Computed values

the reaction Co(acac)2* → Co(CH3C(O)CHC(CH2)O)(acac)* + H* on Co/Si-terminated CoSi(100), acac: acetylacetonate by harmonic transition-state theory on r2SCAN+rVV10//rev-vdW-DF2 (remark: the same calculation in rev-vdW-DF2 missed its lab check on barriers; the energy of spin polarization is rev-vdW-DF2's; may be bound too weakly, as this method favours another spin; the slab's lower magnetic state isn't used) -> log10 of the reverse rate constant in s⁻¹ at 300 °C, per site at unit coverages 9.7
a 5-layer stack of WS2 in AbA CaC BcB CaC AcA stacking, sites lettered from the bottom, anions in capitals by rev-vdW-DF2 (remark: not checked against measurements) -> energy of the valence band top measured from the vacuum level above -5.374 eV, CBM energy referenced to the top-surface vacuum level -4.298 eV
amorphous In2O3, In atom (bonded to 6 O; 3.96 Å from the defect) at an O vacancy (charge +2; the missing O was bonded to 3 In; nearest metals In at 2.5 Å, In at 2.7 Å, In at 2.8 Å, In at 2.9 Å and In at 3.6 Å) by LAK on r2SCAN geometries (remark: such values missed their lab check, which had only other elements; a learned potential made the glass) -> quadrupole coupling constant C_Q of ¹¹⁵In 172 MHz
titanium monoaluminide (TiAl) [P4/mmm, no. 123], F trapped at a vacancy of Al, F uptake from HF with H₂ evolution, at a site bordered by 4 Ti, counting the cost of creating the vacancy by moving one Al to its elemental phase by RPBE on rescaled r2SCAN geometries (remark: not checked against measurements; run without spin, though r2SCAN would give the crystal moments) -> solution energy E_sol excluding zero-point energy 2.03 eV, ΔE_sol (with r2SCAN ZPE correction) 1.98 eV
the gas-phase reaction Si3H8 + NH3 → SiH2(SiH3)(NH2) + SiH4 by r2SCAN-D4//PBE0-D3(BJ) (remark: not checked against measurements) -> ΔH_rxn at 298 K -28.2 kJ mol⁻¹
free-standing (100) slab of monoclinic (P21/c) Hf₀.₅Zr₀.₅O₂ with 5 cation layers, Hf and Zr alternating from plane to plane, clean and uncapped by HSE06 on r2SCAN+rVV10 geometries (remark: not checked against measurements; the k-mesh can miss a band edge) -> electron affinity Eea of the termination with the higher vacuum energy, using the bulk conduction band edge 3.22 eV, electron affinity E_vac − EC (bulk EC, lower of the two faces' vacuum levels) 2.97 eV
short-circuited Mo(110)/Hf₀.₅Zr₀.₅O₂(001)/Mo(110) capacitor with a polar Pca2_1 film, 8 cation planes thick, ordered alloy, bcc Mo strained to fit the film, abrupt single-domain model, polarization counted from cubic fluorite, with 1/2 F added for each outermost cation at its top interface, at the top electrode by r2SCAN+rVV10 (remark: this method missed its lab check; includes any change in the interface's bonding) -> ΔΦB for electrons (P away from electrode − P toward electrode) -0.35 eV, n-type SBH difference between polarization states (away from minus toward the electrode, scaled to large film thickness) -0.33 eV, λ_eff -0.027 Å
gaseous [MoMe5]2 by PBE0-D3(BJ) (remark: a ground state's spin is unsure) -> ET − ES 0.1 kJ mol⁻¹
underdense amorphous InGaZnO₄ of density 4.75 g/cm³, O atom (bonded to 1 In, 1 Ga and 2 Zn; 2.67 Å from the defect) at an O vacancy (charge +2; the missing O was bonded to 2 In, 1 Ga and 1 Zn; nearest metals Ga at 2.1 Å, In at 2.2 Å, In at 2.7 Å, Zn at 2.9 Å and Ga at 3.1 Å) by HSE06 on r2SCAN geometries (remark: such values missed their lab check; a learned potential made the glass; includes a lasting rearrangement of the glass) -> C_Q (e²qQ/h) of ¹⁷O 2.06 MHz
In-substituted wurtzite Al₀.₈₃Sc₀.₁₇N (2.08% cation-site substitution), σ = 0, single SQS configuration, Al₃₉Sc₈InN₄₈ by r2SCAN (remark: the same calculation in r2SCAN+rVV10 missed its lab check) -> kt² 10.7 %
NF₃ adsorbate on a bare β-Ga₂O₃(010) slab, coverage 0.73 × 10¹⁴ cm⁻², molecular state by rev-vdW-DF2//r2SCAN+rVV10 (remark: not checked against measurements; the surface is metastable, as it has a lower form; at best metastable, as a reacted form is lower in r2SCAN+rVV10) -> binding energy to the surface (negative if bound) -0.31 eV
gas-phase reaction SiH2(NEt2)2 + H2O → SiH(NEt2)2(OH) + H2 by CCSD(T)//PBE0-D3(BJ) (remark: not checked against measurements; the barrier from the reactants' complex may be much higher) -> Δ‡H (one step, 298 K, from separated reactants) 122.5 kJ mol⁻¹